First-principles data

Within HISS, Pd$_{2}$Al (I4/mmm) is found to have a calculated band-gap energy of 0.00 eV. ordered CdSiP$_{0.5}$SbAs$_{0.5}$ (C2) was studied in HISS+SOC, where its calculated band-gap energy equals 1.18 eV. Within DD-r²SCANH, Ga$_{3}$GeCN$_{3}$ (Pm) (in the Ga$_{3}$SiCN$_{3}$ lattice) is found to have a calculated band-gap energy of 3.99 eV. 1T-platinum disulfide (-3% biaxial strain parallel to (10-10)) was studied in HISS, where its calculated band-gap energy equals 1.44 eV. Experiment gives unstrained PtS2 (P-3m1) a band gap of 0.95 eV (layer-type structure). CdPb$_{3}$S$_{4}$ (C2/m) was studied in DFT-LDA, where its calculated band-gap energy equals 0.62 eV. Al$_{2}$NP (P-4m2) was studied in DFT-LDA, where its calculated band-gap energy equals 0.00 eV. Within AM05, germanium disulfide (GeS$_{2}$) (I-42d) (+2.4% biaxial strain parallel to (110)) is found to have a calculated band-gap energy of 2.60 eV. As measured, unstrained GeS2 (amorphous) has an optical gap of 3.07 eV. Within PBEsol+D3, AlAu$_{2}$ (C2/m) is found to have a calculated band-gap energy of 0.00 eV. In experiments on AlAu2 (phase not stated), the band gap is 0 eV (metallic, no gap). rhombohedral LaAlO3 (R-3c) (+0.75% shear strain between [1-100] and [11-20]) was studied in GW (G₀W₀@HSE06) (remark: doubtful: the cell may not be fully relaxed), where its calculated band-gap energy equals 5.53 eV. As measured, unstrained LaAlO3 (perovskite, R-3c) has a band gap of 5.6 eV. Within sX-LDA, Be$_{3}$MgP$_{2}$N$_{6}$ (P1) is found to have a calculated band-gap energy of 5.91 eV. Si$_{2}$CN$_{4}$ (Aea2) (shear strain of +2.25% between the [001] and [100] directions) was studied in GFN1-xTB (tight binding), where its calculated band-gap energy equals 3.82 eV. Within AM05, HgCu$_{2}$SiSeTe$_{3}$ (Cm) (-3.6% strain along the [100] axis, no transverse cell relaxation) is found to have a calculated band-gap energy of 0.16 eV.